Within r2SCAN+rVV10, Ag2GeSeS2 (Cmc21) is found to have a shear modulus μ of 12 GPa and an elastic modulus of 33 GPa.